With r²SCAN+rVV10//rev-vdW-DF2, we obtain for the reaction HfBr4* + H* → HfBr3* + HBr* on Si-terminated HfSi(210) (axes b < c < a) (remark: this method puts whole depositions too far uphill) an energy of reaction with all species adsorbed separately of 1.48 eV.